First-principles data

Crystal; Space group; Case; Method; Electronic DOS in a window of about ±0.4 eV centered on the Fermi energy [states/eV per atom]
Zr8OsRu; P-1; -; DFT (LDA); 1.116
intermetallic Y8CoAg2; C2/m; -; TPSS; 0.995
Ta3S4; P63/m; -; DFT-PBEsol; 0.370
intermetallic TaMo2; P4/mmm; neutral vacant Mo site (next to 8 Mo), 24-atom cell; DFT-PBEsol; 0.736